At the r²SCAN level, a Zn atom (bonded to 4 O; 3.47 Å from the defect) at interstitial H (charge -1; as H on metal; nearest metals Zn at 1.7 Å, In at 1.9 Å, In at 3.4 Å, Zn at 3.5 Å and Ga at 3.5 Å) in low-density a-InGaZnO4 (ρ = 4.75 g/cm³) (remark: such values missed their lab check; a learned potential made the glass; usually not the lowest form at this charge; includes a lasting rearrangement of the glass) shows a ⁶⁷Zn quadrupole coupling constant (C_Q) of 18.0 MHz and an asymmetry parameter η of the electric field gradient tensor of 0.36.
At the HSE06 on r²SCAN geometries level, a Zn atom (bonded to 4 O; to 3 O without the defect; 3.42 Å from the defect) at an O vacancy (charge +2; the missing O was bonded to 1 Ga and 3 Zn; nearest metals Ga at 2.1 Å, Zn at 2.4 Å, Zn at 2.4 Å, Zn at 2.6 Å and Zn at 2.9 Å) in amorphous In-Ga-Zn oxide (In:Ga:Zn = 1:3:6) (remark: such values missed their lab check; a learned potential made the glass; includes a lasting rearrangement of the glass) shows a ⁶⁷Zn quadrupole coupling constant (C_Q) of 34.6 MHz.
According to r²SCAN, a Zn atom (bonded to 3 O; 3.77 Å from the defect) at interstitial H (charge +1; as a hydroxyl; nearest metals Zn at 2.3 Å, Zn at 2.5 Å, Zn at 2.5 Å, In at 2.6 Å and Ga at 2.7 Å) in amorphous In-Ga-Zn oxide (In:Ga:Zn = 1:1:4) (remark: such values missed their lab check; a learned potential made the glass) has a ⁶⁷Zn quadrupole coupling constant (C_Q) of 43.8 MHz and an asymmetry parameter η of the electric field gradient tensor of 0.69.
At the LAK on r²SCAN geometries level, a Zn atom (bonded to 4 O; 2.91 Å from the defect) at an O vacancy (charge 0; the missing O was bonded to 1 In, 1 Ga and 2 Zn; nearest metals Zn at 1.8 Å, Ga at 2.1 Å, In at 2.5 Å, Zn at 2.6 Å and Zn at 2.9 Å) in non-crystalline In–Ga–Zn oxide with [In]:[Ga]:[Zn] = 1:1:2 (remark: such values missed their lab check; a learned potential made the glass) shows a ⁶⁷Zn quadrupole coupling constant (C_Q) of 24.4 MHz.
According to LAK on r²SCAN geometries, a Zn atom (bonded to 4 O at 1.96 to 2.02 Å) in amorphous In-Ga-Zn oxide (In:Ga:Zn = 5:1:6) (defect-free, quenched sample 3) (remark: such values missed their lab check; a learned potential made the glass; the sign means little, as η is near 1) has a ⁶⁷Zn quadrupole coupling constant (C_Q) of 14.8 MHz.
At the HSE06 on r²SCAN geometries level, a Zn atom (bonded to 4 O; 3.89 Å from the defect) at an O vacancy holding one H (charge +1; as H on metal; the missing O was bonded to 1 In, 1 Ga and 2 Zn; nearest metals Ga at 1.7 Å, In at 2.2 Å, Zn at 2.9 Å, Zn at 3.0 Å and Zn at 3.0 Å) in amorphous In-Ga-Zn oxide (In:Ga:Zn = 3:1:2) (remark: such values missed their lab check; a learned potential made the glass; includes a lasting rearrangement of the glass) shows a ⁶⁷Zn quadrupole coupling constant (C_Q) of 13.8 MHz.
According to r²SCAN, a Zn atom (bonded to 3 O; to 4 O without the defect; 1.90 Å from the defect) at an O vacancy holding one H (charge -1; as H on metal; the missing O was bonded to 1 Ga and 2 Zn; nearest metals In at 1.6 Å, In at 1.8 Å, Zn at 1.9 Å, Zn at 3.5 Å and In at 3.6 Å) in non-crystalline In–Ga–Zn oxide with [In]:[Ga]:[Zn] = 5:1:3 (remark: such values missed their lab check; a learned potential made the glass; it may ionize in a larger cell; metals trap two of the electrons, and in HSE06 such forms are almost never as stable as charge +1) has a ⁶⁷Zn quadrupole coupling constant (C_Q) of 43.0 MHz and an asymmetry parameter η of the electric field gradient tensor of 0.57.
According to HSE06 on r²SCAN geometries, a Zn atom (bonded to 4 O at 1.90 to 2.00 Å) in amorphous In-Ga-Zn oxide (In:Ga:Zn = 4:2:3) (defect-free, quenched sample 1) (remark: such values missed their lab check; a learned potential made the glass) has a ⁶⁷Zn quadrupole coupling constant (C_Q) of 26.2 MHz.
At the r²SCAN level, a Zn atom (bonded to 4 O; 2.85 Å from the defect) at interstitial H (charge +1; as a hydroxyl; nearest metals Ga at 2.5 Å, Zn at 2.6 Å, In at 2.7 Å, Zn at 2.8 Å and In at 3.0 Å) in amorphous In-Ga-Zn oxide (In:Ga:Zn = 2:1:1) (remark: such values missed their lab check; a learned potential made the glass; includes a lasting rearrangement of the glass) shows a ⁶⁷Zn quadrupole coupling constant (C_Q) of -36.9 MHz and an asymmetry parameter η of the electric field gradient tensor of 0.23.
According to r²SCAN, a Zn atom (bonded to 4 O; 3.10 Å from the defect) at an O vacancy (charge +2; the missing O was bonded to 2 In and 1 Zn; nearest metals In at 2.3 Å, In at 2.4 Å, Zn at 2.8 Å, In at 2.8 Å and In at 3.1 Å) in non-crystalline In–Ga–Zn oxide with [In]:[Ga]:[Zn] = 2:1:2 (remark: such values missed their lab check; a learned potential made the glass) has a ⁶⁷Zn quadrupole coupling constant (C_Q) of 28.8 MHz and an asymmetry parameter η of the electric field gradient tensor of 0.21.
According to HSE06 on r²SCAN geometries, a Zn atom (bonded to 4 O; 3.45 Å from the defect) at an O vacancy holding two H (charge 0; as two H on metals; the missing O was bonded to 4 Zn; nearest metals Zn at 1.7 Å, Zn at 1.8 Å, Zn at 2.8 Å, Zn at 2.9 Å and Zn at 3.7 Å) in a-Ga-Zn-O (cation ratio Ga:Zn = 1:5) (remark: such values missed their lab check; a learned potential made the glass; the sign means little, as η is near 1) has a ⁶⁷Zn quadrupole coupling constant (C_Q) of -6.9 MHz.